compound	symmetry	system	functional	remark	result
one Al atom on free-standing monolayer h-BN with a single B vacancy, at 2% biaxial tension	-	where it lands	r2SCAN+rVV10	-	Bader charge of Al 2.48 e; m_Hirshfeld(Al) 0.00 μ_B; total spin moment of the cell 0 μ_B; shortest Al–N interatomic distance 1.71 angstrom
reaction Al(CH3)3Cl(a) → Al(CH3)3(a) + Cl(a) on Al-terminated γ-TiAl(110)	-	-	rev-vdW-DF2	this method missed its lab check; only an estimate, as no saddle converged	intrinsic activation energy of the surface step, from the adsorbed reactant 0.41 eV
reactant complex of the gas-phase reaction Ru(C2H5)Cp(CO) + Si(OH)3(Si(OH)3) → Ru(Si(OH)3)2(C2H5)Cp(CO)	-	singlet; second reactant: a molecular model of an oxygen vacancy, which is an Si-Si bond; surface modeled: silica	PBE0-D3(BJ)//ωB97X-D3(BJ)	not checked against measurements	enthalpy relative to the separated reactants at 298 K -46.0 kJ mol⁻¹
low quartz (SiO2)	-	interstitial B atom (B_i), charge +3, C2 symmetry, local vibrational mode: the highest of 4, in a phonon gap	HSE06 at r2SCAN's lattice	its lab check passed, but had no case like this	harmonic wavenumber ν̃ 1003 cm⁻¹
gas-phase reaction CrO2(NMe2)2 → CrO2(NMe2) + NMe2	-	-	ωB97M(2)//PBE0-D3(BJ)	not checked against measurements; far from the other functionals	bond dissociation enthalpy, ΔH_298 287.2 kJ mol⁻¹
Ag_3 cluster on the clean Ti-terminated TiN(111) surface	-	lowest-energy structure lying parallel to the surface	GGA-PBEsol	the slab's magnetism may be an artefact	minimum Ag–Ag distance within the cluster 2.91 angstrom; shortest interatomic distance to Ti in the surface 2.74 angstrom; total Bader charge of the cluster -1.73 e; μ_spin(cluster), Hirshfeld 0.0 μ_B; binding energy of the cluster to the surface, relative to the free cluster in the same frozen geometry (positive if bound) 7.45 eV
wurtzite-type ZnO with magnesium substituted on 16.7% of the cation sites	-	film orientation (0001), -3% biaxial strain, single quasi-random Zn40Mg8O48 supercell, mono-domain	GGA-PBEsol	not checked against measurements	C11 206 GPa; C12 131 GPa; C13 118 GPa; C33 267 GPa; C44 31 GPa
RuOF4(a) + AlH3(a) → AlH3F(a) + RuOF3(a) on a Ru(0001) surface	-	-	RPBE//rev-vdW-DF2	-	energy barrier measured from the isolated adsorbed reactants 0.31 eV
otherwise H-covered Si(110)	-	reaction GeH3SiH3(g) → GeH3* + SiH3* (dissociative adsorption) at two bonded surface atoms (bare Si and bare Si), 1.25 nm² cell	transition-state theory on HSE06-D3(BJ)//r2SCAN+rVV10	r2SCAN+rVV10 missed its lab check on barriers; a lower path may exist	log10 of the number of barrier crossings per second per free site from the gas at 1 Torr and 400 °C 1.0; log10 of the number of barrier crossings per second per free site from the gas at 1 Torr and 600 °C 1.1; log10 of the number of barrier crossings per second per free site from the gas at 1 Torr and 800 °C 1.2; log10 of the number of barrier crossings per second per free site from the gas at 1 Torr and 1000 °C 1.3; decadic logarithm of the unimolecular rate constant (s⁻¹) for reaction of the adsorbed complex at 400 °C 7.4; decadic logarithm of the unimolecular rate constant (s⁻¹) for reaction of the adsorbed complex at 600 °C 8.5
amorphous In-Ga-Zn-O (In:Ga:Zn = 3:1:2)	-	O atom (bonded to 3 In; to 4 In without the defect; 1.53 Å from the defect) at interstitial H (charge +1; as a hydroxyl; nearest metals Zn at 2.3 Å, Zn at 2.3 Å, Zn at 2.5 Å, In at 2.6 Å and In at 2.7 Å)	HSE06 on r2SCAN geometries	such values missed their lab check; a learned potential made the glass; the sign means little, as η is near 1	nuclear quadrupole coupling constant C_Q of ¹⁷O 2.98 MHz
alpha-Al2O3	#167	Si substitutional on Al (Si_Al), charge 0, spin 1/2, about C3 symmetry, nucleus: Al with 6 O at 1.80 to 1.98 Å, 3.7 Å from the atom with the most spin, mean of 3 alike	DD-PBE0 on HSE06 geometries	this charge is never the stable one	quadrupole coupling constant CQ(²⁷Al) -4.70 MHz; Voronoi atomic spin population ρ 0.004 electrons
two-atom system of uncharged H and V in free space	-	b = 0 trajectory on the lowest electronic state found, as a function of relative translational energy	scalar-relativistic ωB97M-V	not checked against measurements	classical turning point at 1000 eV 0.1444 angstrom; classical turning point at 3000 eV 0.0697 angstrom
bare (10-10) surface of wurtzite ZnO	-	reaction Zn(tfac)* + Htfac(g) → Zn(tfac)2* + H* (on O) (tfac = trifluoroacetylacetonate) at a top Zn atom (originally bonded to 3 O), periodic surface cell, 1.34 nm² in area	HSE06-D3(BJ)//r2SCAN+rVV10	not checked against measurements; a state may be metastable; crowded by its periodic images	energy of reaction for ligand uptake -1.60 eV
bare Cu(111) slab	-	reaction Si(nBu)(OH)3 → Si(nBu)(OH)2* + OH* (Si(nBu)(OH)3 = butyltrihydroxysilane), 0.88 nm² of surface per supercell	rev-vdW-DF2//r2SCAN+rVV10	r2SCAN+rVV10 missed its lab check on barriers; crowded by its periodic images	barrier height measured from the adsorbed state 1.36 eV
CHCHCCH* → CHCHC* + CH* on Rh(111)	-	-	harmonic transition-state theory on optB88-vdW//rev-vdW-DF2	the same calculation in rev-vdW-DF2 missed its lab check on barriers	log10 of the rate constant of the forward reaction in s⁻¹ at 200 °C 0.1; log10 of the rate constant of the forward reaction in s⁻¹ at 300 °C 2.4; log10 of the rate constant of the forward reaction in s⁻¹ at 400 °C 4.0; 300 °C reverse rate constant per site at unit coverages, log10(k/s⁻¹) 1.4
gas-phase ligand-exchange reaction NbCl5 + BH3 → NbHCl4 + BH2Cl	-	-	PBE0-D3(BJ)//ωB97X-D3(BJ)	not checked against measurements	ΔrH(298 K) 0.2 kJ mol⁻¹